Calculations on a neutral Hf vacancy (site 3 of 3) in Hf3Zr3CN3 (P1) (30-atom cell, from the pure elements) with optB88-vdW (remark: doubtful: it includes the strain energy of another functional's geometry) yield an E_form of 3.0 eV. With r²SCAN, we obtain for a neutral molybdenum vacancy (site 2 of 2) in HfMo2N3 (P6322) (36-site supercell, all Δμ = 0 relative to the elemental phases) an E_form of 0.4 eV. With r²SCAN, we obtain for a neutral Si interstitial in Ge2Si5C5 (P3m1) (48-atom cell, from the pure elements) (remark: doubtful) an E_form of 2.1 eV. Calculations on a neutral Ru vacancy (site 2 of 3) in CrRu5Si4 (P4/mmm) (40-atom cell, from the pure elements) with PBEsol (remark: not the ground state) yield an E_form of 2.2 eV. Calculations on a neutral cadmium vacancy (site 3 of 7) in Cd7S4Se3 (R3m) (42-site supercell, all Δμ = 0 relative to the elemental phases) with HSE06 (remark: doubtful: it includes the strain energy of another functional's geometry) yield an E_form of 5.0 eV. With r2SCAN+SOC, we obtain for neutral antisite iodine on the bromine sublattice in a sheet of AcFBrI (36-site supercell, all Δμ = 0 relative to the elemental phases) (remark: doubtful: it includes the strain energy of another functional's geometry) an E_form of 0.6 eV. Calculations on a neutral indium vacancy (6-fold site) in Pd2CuIn4 (R-3m) (28-site supercell, all Δμ = 0 relative to the elemental phases) with optPBE-vdW (remark: doubtful: it includes the strain energy of another functional's geometry) yield an E_form of 1.6 eV. Calculations on a neutral germanium vacancy (site 1 of 3) in Ge3Sb2Se2Te4 (Cm) (33-site supercell, all Δμ = 0 relative to the elemental phases) with r2SCAN+rVV10 yield an E_form of 0.5 eV. Calculations on a neutral Sn vacancy (next to 4 Si) in Si2GeSn (P3m1) (36-atom cell, from the pure elements) with LDA (remark: doubtful: it includes the strain energy of another functional's geometry) yield an E_form of 2.5 eV. Calculations on a neutral Zn vacancy in a sheet of YZnPS (32-atom cell, from the pure elements) with r2SCAN+D3(BJ) yield an E_form of 2.4 eV. Calculations on a neutral iridium vacancy (site 2 of 3) in V2Ru3Ir3 (Pm) (32-site supercell, all Δμ = 0 relative to the elemental phases) with HSE06 (remark: doubtful: it includes the strain energy of another functional's geometry) yield an E_form of 3.6 eV. With MACE-MPA-0 (machine-learned potential), we obtain for neutral antisite cadmium on the tellurium sublattice (next to 3 Cd and 3 Pb) in Pb3CdTe4 (R-3m) (32-site supercell, all Δμ = 0 relative to the elemental phases) an E_form of 1.1 eV.